First-principles data

At the PET-MAD corrected by r2SCAN, by classical dynamics level, Pb8Zn3F22 [P-1] (element: F, temperature: 800, vacancies: 0) (remark: the mean slope of a curved Arrhenius plot) shows an E_a for F diffusion (perfect lattice, DFT-corrected MLIP-MD) of 0.48 eV.
At the PET-MAD corrected by r2SCAN, by classical dynamics level, KPbLaF6 [Imm2] (element: F, temperature: 800, vacancies: 0) (remark: the mean slope of a curved Arrhenius plot) shows an E_a for F diffusion (perfect lattice, DFT-corrected MLIP-MD) of 0.40 eV.
At the PET-MAD corrected by r2SCAN, by classical dynamics level, NaBiF₄ [I4₁/amd, tetragonal] (element: F, temperature: 800, vacancies: 0) (remark: the mean slope of a curved Arrhenius plot) shows an E_a for F diffusion (perfect lattice, DFT-corrected MLIP-MD) of 0.39 eV.
At the PET-MAD corrected by r2SCAN, by classical dynamics level, orthorhombic perovskite KHgF₃ (element: F, temperature: 800, vacancies: 0) shows an E_a for F diffusion (perfect lattice, DFT-corrected MLIP-MD) of 1.01 eV.